DFT results

crystal  system  functional  remark  result
1T-PtS2  iron atom occupying a platinum lattice site (FePt), 1 in every 9 substituted  TM  doubtful: the moment doesn't fit the electron count, so bands are partly filled on this k-mesh  net spin magnetic moment per cell 1.382 Bohr magnetons; largest single-site spin moment (m_max) 1.140 Bohr magnetons
α-PbO2-type MgF2  bismuth atom occupying a magnesium lattice site (BiMg), 1 in every 8 substituted  PBEsol+SOC  doubtful: the moment doesn't fit the electron count, so bands are partly filled on this k-mesh  net spin magnetic moment per cell 0.696 Bohr magnetons; largest single-site spin moment (m_max) 0.298 Bohr magnetons; largest single-atom μ_orb (magnitude) 0.233 Bohr magnetons